| Formula | Space group | Case | Functional | Result |
|---|---|---|---|---|
| Zn5Li4Si3 | P-6m2, #187 | wavelength: 633, thickness: 10 | PBEsol | lowest principal plasma energy 3.69 eV; optical reflectivity at a wavelength of 633 nm 59 %; plasmonic FOM (−Re ε/Im ε) at 633 nm 0.00; CIE 1976 lightness (L*) 83; a* (+ red, − green) 1; b* component in CIE L*a*b* color space -7 |
| CdHg2 | P6/mmm, #191 | wavelength: 633, thickness: 10 | r2SCAN | lowest principal plasma energy 6.32 eV; optical reflectivity at a wavelength of 633 nm 60 %; plasmonic FOM (−Re ε/Im ε) at 633 nm 0.12; CIE 1976 lightness (L*) 86; a* (+ red, − green) -4; b* component in CIE L*a*b* color space -4 |
| Sc4NaSe5 | R3m, #160 | - | r2SCAN+rVV10 | lowest principal plasma energy 1.09 eV; integrated solar absorptance A_sol of an optically flat surface 57 %; plasmonic FOM (−Re ε/Im ε) at 633 nm 0.00; optical reflectivity at a wavelength of 633 nm 10 %; luminous transmittance in daylight (200 nm film) 9 %; 633 nm reflectivity contrast between light polarizations 4 points |
| HgRhY2 | Fm-3m, #225 | wavelength: 633, thickness: 10 | PBEsol | lowest principal plasma energy 5.54 eV; second-highest principal plasma energy divided by the highest 1; optical reflectivity at a wavelength of 633 nm 40 %; plasmonic FOM (−Re ε/Im ε) at 633 nm 0.00; CIE 1976 lightness (L*) 70; a* (+ red, − green) -2 |
| AgBaO2 | P4/mmm, #123 | - | r2SCAN | lowest principal plasma energy 0.41 eV; integrated solar absorptance A_sol of an optically flat surface 55 %; plasmonic FOM (−Re ε/Im ε) at 633 nm 0.00; optical reflectivity at a wavelength of 633 nm 44 %; luminous transmittance in daylight (10 nm film) 89 %; 633 nm reflectivity contrast between light polarizations 45 points |
| Nb2TaO3 | P4/mmm, #123 | wavelength: 633, thickness: 10 | r2SCAN | lowest principal plasma energy 5.22 eV; optical reflectivity at a wavelength of 633 nm 52 %; plasmonic FOM (−Re ε/Im ε) at 633 nm 0.00; CIE 1976 lightness (L*) 79; a* (+ red, − green) -4; b* component in CIE L*a*b* color space 3 |
| CoMg2BaH8 | Pmmm, #47 | wavelength: 633, thickness: 10 | r2SCAN | lowest principal plasma energy 3.18 eV; spectral width of the transparent region above the lowest plasmon frequency 2.85 eV; optical reflectivity at a wavelength of 633 nm 10 %; plasmonic FOM (−Re ε/Im ε) at 633 nm 0.00; CIE 1976 lightness (L*) 30; a* (+ red, − green) 7 |
| Sn2Pt2Mg | P-4m2, #115 | wavelength: 633, thickness: 10 | PBEsol | lowest principal plasma energy 5.61 eV; optical reflectivity at a wavelength of 633 nm 76 %; plasmonic FOM (−Re ε/Im ε) at 633 nm 1.53; CIE 1976 lightness (L*) 88; a* (+ red, − green) -6; b* component in CIE L*a*b* color space 18 |
| thorium dicarbide (ThC2) | P3121, #152 | wavelength: 633, thickness: 10 | r2SCAN+rVV10 | lowest principal plasma energy 2.40 eV; second-highest principal plasma energy divided by the highest 1; optical reflectivity at a wavelength of 633 nm 73 %; plasmonic FOM (−Re ε/Im ε) at 633 nm 1.18; CIE 1976 lightness (L*) 87; a* (+ red, − green) -6 |
| TaTe4 | P4/mcc | - | r2SCAN | lowest principal plasma energy 2.01 eV; integrated solar absorptance A_sol of an optically flat surface 57 %; luminous transmittance in daylight (200 nm film) 0.0 % |
| Sc2OCl2 | R-3m | - | r2SCAN+rVV10 | lowest principal plasma energy 0.02 eV; integrated solar absorptance A_sol of an optically flat surface 80 %; plasmonic FOM (−Re ε/Im ε) at 633 nm 0.00; optical reflectivity at a wavelength of 633 nm 22 % |
| PdSrP | P63/mmc, #194 | - | r2SCAN+rVV10 | lowest principal plasma energy 0.93 eV; integrated solar absorptance A_sol of an optically flat surface 47 %; plasmonic FOM (−Re ε/Im ε) at 633 nm 0.13; optical reflectivity at a wavelength of 633 nm 52 % |
| AcTe2S | Cmcm | - | r2SCAN+rVV10 | lowest principal plasma energy 0.19 eV; integrated solar absorptance A_sol of an optically flat surface 37 %; plasmonic FOM (−Re ε/Im ε) at 633 nm 1.61; optical reflectivity at a wavelength of 633 nm 65 % |
| CdMg2 | I4/mmm, #139 | wavelength: 633, thickness: 10 | PBEsol | lowest principal plasma energy 8.38 eV; second-highest principal plasma energy divided by the highest 0.95; optical reflectivity at a wavelength of 633 nm 91 %; plasmonic FOM (−Re ε/Im ε) at 633 nm 3.63; CIE 1976 lightness (L*) 97; a* (+ red, − green) 0.00 |
| Cu5NiY6Si6 | P-62m, #189 | wavelength: 633, thickness: 10 | PBEsol | lowest principal plasma energy 2.09 eV; second-highest principal plasma energy divided by the highest 1; optical reflectivity at a wavelength of 633 nm 55 %; plasmonic FOM (−Re ε/Im ε) at 633 nm 0.57; CIE 1976 lightness (L*) 70; a* (+ red, − green) 11 |
| Al2AuMg | Cmcm, #63 | wavelength: 250, thickness: 10 | PBEsol | lowest principal plasma energy 4.67 eV; second-highest principal plasma energy divided by the highest 0.91; optical reflectivity at a wavelength of 250 nm 71 %; plasmonic FOM (−Re ε/Im ε) at 250 nm 1.88; CIE 1976 lightness (L*) 85; a* (+ red, − green) 1 |
| Tl2HgSr | P4/mmm, #123 | wavelength: 532, thickness: 10 | PBEsol | lowest principal plasma energy 6.46 eV; optical reflectivity at a wavelength of 532 nm 84 %; plasmonic FOM (−Re ε/Im ε) at 532 nm 2.77; CIE 1976 lightness (L*) 93; a* (+ red, − green) -2; b* component in CIE L*a*b* color space 8 |
| AlCaSi3 | P3m1, #156 | wavelength: 200, thickness: 10 | r2SCAN | lowest principal plasma energy 2.09 eV; second-highest principal plasma energy divided by the highest 1; optical reflectivity at a wavelength of 200 nm 65 %; plasmonic FOM (−Re ε/Im ε) at 200 nm 1.28; CIE 1976 lightness (L*) 73; a* (+ red, − green) 2 |
| Ni2CaSi | P63/mmc, #194 | - | r2SCAN | lowest principal plasma energy 2.67 eV; integrated solar absorptance A_sol of an optically flat surface 40 %; plasmonic FOM (−Re ε/Im ε) at 633 nm 0.26; optical reflectivity at a wavelength of 633 nm 51 %; luminous transmittance in daylight (10 nm film) 40 %; 633 nm reflectivity contrast between light polarizations 7 points |
| Cu3Cs2Se3 | Cm, #8 | - | r2SCAN+rVV10 | lowest principal plasma energy 0.19 eV; integrated solar absorptance A_sol of an optically flat surface 72 %; plasmonic FOM (−Re ε/Im ε) at 633 nm 0.00; optical reflectivity at a wavelength of 633 nm 7 % |
| PdCaSb | F-43m, #216 | - | r2SCAN | lowest principal plasma energy 4.68 eV; integrated solar absorptance A_sol of an optically flat surface 51 %; luminous transmittance in daylight (200 nm film) 18 % |
| 1T-lithium titanium disulfide | P-3m1, #164 | wavelength: 633, thickness: 10 | PBE | lowest principal plasma energy 1.68 eV; spectral width of the transparent region above the lowest plasmon frequency 0.00 eV; optical reflectivity at a wavelength of 633 nm 38 %; plasmonic FOM (−Re ε/Im ε) at 633 nm 0.00; CIE 1976 lightness (L*) 59; a* (+ red, − green) 11 |
| AgPdY2 | Fm-3m, #225 | wavelength: 633, thickness: 10 | PBEsol | lowest principal plasma energy 5.40 eV; second-highest principal plasma energy divided by the highest 1; optical reflectivity at a wavelength of 633 nm 50 %; plasmonic FOM (−Re ε/Im ε) at 633 nm 0.35; CIE 1976 lightness (L*) 72; a* (+ red, − green) 0.00 |
| NbSbHS2 | P-6m2, #187 | - | r2SCAN | lowest principal plasma energy 2.67 eV; integrated solar absorptance A_sol of an optically flat surface 46 %; plasmonic FOM (−Re ε/Im ε) at 633 nm 0.00; optical reflectivity at a wavelength of 633 nm 43 %; luminous transmittance in daylight (10 nm film) 38 % |
| TaNI | Pmmn | - | r2SCAN+rVV10 | lowest principal plasma energy 0.39 eV; integrated solar absorptance A_sol of an optically flat surface 58 %; plasmonic FOM (−Re ε/Im ε) at 633 nm 0.00; optical reflectivity at a wavelength of 633 nm 48 % |
| Sc2LiO3 | C2/m, #12 | - | r2SCAN | lowest principal plasma energy 3.69 eV; integrated solar absorptance A_sol of an optically flat surface 50 %; plasmonic FOM (−Re ε/Im ε) at 633 nm 1.03; optical reflectivity at a wavelength of 633 nm 50 %; luminous transmittance in daylight (10 nm film) 87 %; 633 nm reflectivity contrast between light polarizations 24 points |
| Ga2Mg2N | P-3m1, #164 | wavelength: 376, thickness: 10 | r2SCAN+rVV10 | lowest principal plasma energy 3.07 eV; optical reflectivity at a wavelength of 376 nm 64 %; plasmonic FOM (−Re ε/Im ε) at 376 nm 0.04; CIE 1976 lightness (L*) 86; a* (+ red, − green) -2; b* component in CIE L*a*b* color space 0.00 |
| α-BiLi | - | - | r2SCAN | lowest principal plasma energy 5.59 eV; integrated solar absorptance A_sol of an optically flat surface 17 %; plasmonic FOM (−Re ε/Im ε) at 250 nm 0.21; optical reflectivity at a wavelength of 250 nm 39 %; luminous transmittance in daylight (10 nm film) 62 %; 250 nm reflectivity contrast between light polarizations 18 points |
| PbTlTe2F2 | P21/m, #11 | - | r2SCAN+rVV10 | lowest principal plasma energy 0.08 eV; integrated solar absorptance A_sol of an optically flat surface 38 %; plasmonic FOM (−Re ε/Im ε) at 1550 nm 4.89; optical reflectivity at a wavelength of 1550 nm 70 %; 1550 nm reflectivity contrast between light polarizations 77 points |
| KTa3S6 | R-3 | - | r2SCAN+rVV10 | lowest principal plasma energy 0.92 eV; integrated solar absorptance A_sol of an optically flat surface 57 %; plasmonic FOM (−Re ε/Im ε) at 633 nm 0.43; optical reflectivity at a wavelength of 633 nm 48 % |
| PtLuSi | P-6m2, #187 | wavelength: 633, thickness: 10 | PBEsol | lowest principal plasma energy 4.46 eV; second-highest principal plasma energy divided by the highest 0.66; spectral width of the transparent region above the lowest plasmon frequency 0.00 eV; optical reflectivity at a wavelength of 633 nm 60 %; plasmonic FOM (−Re ε/Im ε) at 633 nm 0.31; CIE 1976 lightness (L*) 81 |
| TlTi2C | P63/mmc, #194 | wavelength: 633, thickness: 10 | r2SCAN | lowest principal plasma energy 1.79 eV; optical reflectivity at a wavelength of 633 nm 54 %; plasmonic FOM (−Re ε/Im ε) at 633 nm 0.00; CIE 1976 lightness (L*) 78; a* (+ red, − green) -1; b* component in CIE L*a*b* color space 7 |